At the r2SCAN+rVV10 level, the reaction Si-O + CH3OH → Si-OCH3 + H-O of one molecule with one Si-O bond in methylated silica glass (SiCOH) with three Si atoms for every two methyl groups (simulation cell Si27C18O45H54) (post-reaction structure for a 1.62 Å scissile bond chosen as representative, where the attacked silicon had 4 O ligands and the leaving oxygen bound 2 Si at 145° to the bond) (remark: the glass is a bond-switching model) shows a distance from the attacked Si to the leaving O of 3.76 Å, a distance from the attacked Si to the molecule's O of 1.63 Å, a distance from the molecule's O to the transferred H of 1.60 Å and a distance from the leaving O to the transferred H of 0.99 Å.